According to PET-MAD (a learned potential, unrelaxed), B_Si at the a-Ti₀.₃₃(Si,Ge)0.67/Si₀.₅Ge₀.₅ contact (sample 4, plane 5, site 1, neighbours: 1 Ge, 3 Si) has a ΔE_seg (bulk reference) of -0.063 eV.
According to PET-MAD (a learned potential, unrelaxed), the Sb-doped a-Ti₀.₃₃Si₀.₆₇/Si contact (sample 4, dopant on Si site 4 in the film, coordination 2 Ti + 3 Si) has a ΔE_seg (bulk reference) of -0.635 eV.
At the r2SCAN (VASP, relaxed) level, B substituting for Si in plane 3 (site 2, 4 Si neighbors) at the a-Ni₀.₅₀Si₀.₅₀/Si interface, sample 1 shows a ΔE_seg (bulk reference) of -0.349 eV, a change in electron Schottky barrier height of 0.354 eV and a ΔV on dopant incorporation of -10.6 Å3.
At the r2SCAN (VASP, relaxed) level, As substituting for Si in plane 3 (site 1, 4 Si neighbors) at the a-Ti₀.₃₃Si₀.₆₇/Si interface, sample 3 shows a ΔE_seg (bulk reference) of -0.444 eV, a change in electron Schottky barrier height of -0.747 eV and a ΔV on dopant incorporation of 1.01 Å3.
According to PET-MAD (a learned potential, unrelaxed), the In dopant occupying void site 1, surrounded by 1 Ti, 4 Ge and 2 Si atoms, in the film of amorphous-Ti₀.₅₀(Si,Ge)0.50-on-Si₀.₅Ge₀.₅ contact sample 11 has a ΔE_seg (bulk reference) of -0.268 eV.
At the PET-MAD (a learned potential, unrelaxed) level, sulfur incorporated in the film on the Si site surrounded by 6 Ti and 2 Si atoms (site 15) in wide sample 8 of silicon contacted with amorphous Ti₀.₅₀Si₀.₅₀ shows a ΔE_seg (bulk reference) of -0.808 eV.
According to r2SCAN (VASP, unrelaxed), P substituting for Si in plane 4 (site 1, 4 Si neighbors) at the a-Ti₀.₃₃Si₀.₆₇/Si interface, sample 1 has a ΔE_seg (bulk reference) of -0.449 eV and a change in electron Schottky barrier height of -0.796 eV.
According to r2SCAN (VASP, relaxed), As substituting for Si in plane 2 (site 3, 4 Si neighbors) at the a-Ni₀.₅₀Si₀.₅₀/Si interface, sample 4 has a ΔE_seg (bulk reference) of -0.877 eV, a change in electron Schottky barrier height of -0.449 eV and a ΔV on dopant incorporation of 2.65 Å3.
According to r2SCAN (VASP, unrelaxed), Se_Si at the a-Ti₀.₃₃(Si,Ge)0.67/Si₀.₅Ge₀.₅ contact (sample 4, plane 4, site 1, neighbours: 1 Ge, 3 Si) has a ΔE_seg (bulk reference) of -0.182 eV and a change in electron Schottky barrier height of -0.414 eV.
At the r2SCAN (VASP, relaxed) level, Ga_Si at the a-Ti₀.₃₃(Si,Ge)0.67/Si₀.₅Ge₀.₅ contact (sample 3, plane 1, site 1, neighbours: 1 Ge, 3 Si) shows a ΔE_seg (bulk reference) of -0.259 eV, a change in electron Schottky barrier height of 0.354 eV and a ΔV on dopant incorporation of 0.920 Å3.
At the HSE06 + spin-orbit coupling level, the B-doped a-Ti₀.₅₀Si₀.₅₀/Si contact (sample 1, dopant on Si site 8 in the film, coordination 7 Ti + 1 Si) shows a ΔE_seg (bulk reference) of -0.942 eV and a change in electron Schottky barrier height of 0.0757 eV.
According to r2SCAN (VASP, relaxed, spin orbit: False), the Sb_Ge substitutional defect with 2 Ti, 2 Ge and 1 Si nearest neighbors at site 4 in plane 1 of Si₀.₅Ge₀.₅/a-Ti₀.₅₀(Si,Ge)0.50 interface sample 19 has a ΔE_seg (bulk reference) of -1.11 eV, a change in electron Schottky barrier height of -0.185 eV and a ΔV on dopant incorporation of 6.97 Å3.
At the r2SCAN (VASP, relaxed, force limit: 0.01) level, Al substituting for Si in plane 4 (site 1, 4 Si neighbors) at the a-Mo₀.₃₃Si₀.₆₇/Si interface, sample 3 shows a ΔE_seg (bulk reference) of 0.0484 eV, a change in electron Schottky barrier height of 0.452 eV and a ΔV on dopant incorporation of -1.51 Å3.
At the PET-MAD (a learned potential, unrelaxed) level, Al_i in the a-Ti₀.₅₀(Si,Ge)0.50 layer of a contact to Si₀.₅Ge₀.₅ (site 2, coordination 4 Ge + 1 Si, sample #11) shows a ΔE_seg (bulk reference) of 0.3 eV.
At the r2SCAN (VASP, relaxed) level, the Si₀.₅Ge₀.₅/amorphous Ti₀.₅₀(Si,Ge)0.50 contact (sample 3) with Ge replaced by P at site 4 of layer 1 (nearest neighbours: 2 Ti, 4 Ge) shows a ΔE_seg (bulk reference) of -1.02 eV, a change in electron Schottky barrier height of -0.0042 eV and a ΔV on dopant incorporation of 0.0283 Å3.
At the r2SCAN (VASP, relaxed, cutoff ev: 400) level, C for Si in plane 4 (site 1, with 2 Ge and 2 Si as neighbours) at a contact of amorphous Ti0.62(Si,Ge)0.38 on Si0.5Ge0.5, sample 3 shows a ΔE_seg (bulk reference) of 0.129 eV, a change in electron Schottky barrier height of -0.0764 eV and a ΔV on dopant incorporation of -14.2 Å3.
According to PET-MAD (a learned potential, unrelaxed), arsenic substituted for germanium on the film side of the interface between amorphous Ti₀.₅₀(Si,Ge)0.50 and the Si₀.₅Ge₀.₅ substrate (sample 11, site 3, surrounded by 1 Ti and 3 Ge) has a ΔE_seg (bulk reference) of -0.656 eV.
According to r2SCAN (VASP, relaxed), Ga substituting for Si in plane 5 (site 3, 4 Si neighbors) at the a-Ti₀.₅₀Si₀.₅₀/Si interface, sample 8 has a ΔE_seg (bulk reference) of -0.224 eV, a change in electron Schottky barrier height of 1.09 eV and a ΔV on dopant incorporation of 0.552 Å3.
According to r2SCAN (VASP, relaxed, spin orbit: False), In for Si in plane 4 (site 4, with 4 Si as neighbours) at a contact of amorphous Ti0.50Si0.50 on Si, sample 3 has a ΔE_seg (bulk reference) of -0.844 eV, a change in electron Schottky barrier height of 0.656 eV and a ΔV on dopant incorporation of 8.09 Å3.
At the PET-MAD (a learned potential, unrelaxed) level, Se for Si in the film (site 3, with 4 Ti and 1 Si as neighbours) at a contact of amorphous Ti0.50Si0.50 on Si, sample 10 shows a ΔE_seg (bulk reference) of -2.00 eV.
At the HSE06 + spin-orbit coupling level, As substituting for Ge in plane 3 (site 1, 4 Ge neighbors) at the a-Ti₀.₅₀Ge₀.₅₀/Ge interface, sample 2 shows a ΔE_seg (bulk reference) of -0.697 eV and a change in electron Schottky barrier height of -0.371 eV.
According to PET-MAD (a learned potential, unrelaxed), substitutional In on Si site 4 (1 Hf and 4 Si neighbors) in layer 2 of the a-Hf₀.₅₀Si₀.₅₀/Si interface (sample 4) has a ΔE_seg (bulk reference) of -1.18 eV.
According to r2SCAN (VASP, relaxed), the Al-doped a-Ti₀.₅₀Si₀.₅₀/Si contact (sample 9, dopant on Si site 5 in the film, coordination 7 Ti + 1 Si) has a ΔE_seg (bulk reference) of -0.508 eV, a change in electron Schottky barrier height of 0.0113 eV and a ΔV on dopant incorporation of 2.45 Å3.
At the r2SCAN (VASP, relaxed) level, C in a void of the film (site 2, with no as neighbours) at a contact of amorphous Ti0.33Si0.67 on Si, sample 3 shows a ΔE_seg (bulk reference) of -0.691 eV, a change in electron Schottky barrier height of -0.0494 eV and a ΔV on dopant incorporation of 1.92 Å3.
According to r2SCAN (VASP, relaxed), Sn_Ge at the a-Ti₀.₅₀(Si,Ge)0.50/Si₀.₅Ge₀.₅ contact (plane 2, site 5, 3 Ge + 1 Si neighbours, wide sample 9) has a ΔE_seg (bulk reference) of -0.337 eV, a change in electron Schottky barrier height of -0.0349 eV and a ΔV on dopant incorporation of 6.22 Å3.
At the PET-MAD (a learned potential, unrelaxed) level, the S-doped a-Ti₀.₅₀Ge₀.₅₀/Ge contact (sample 2, dopant on Ge site 1 in the film, coordination 1 Ti + 5 Ge) shows a ΔE_seg (bulk reference) of -1.23 eV.
According to r2SCAN (VASP, relaxed), S_Si at the a-Ti₀.₆₂(Si,Ge)0.38/Si₀.₅Ge₀.₅ contact (sample 3, plane 5, site 1, neighbours: 1 Ge, 3 Si) has a ΔE_seg (bulk reference) of -0.894 eV, a change in electron Schottky barrier height of -0.918 eV and a ΔV on dopant incorporation of -1.71 Å3.
According to PET-MAD (a learned potential, unrelaxed), Sn replacing Si in the amorphous layer at the Ti₀.₆₂Si₀.₃₈/Si interface (site 8, 9-fold Ti coordination, sample 4) has a ΔE_seg (bulk reference) of 0.176 eV.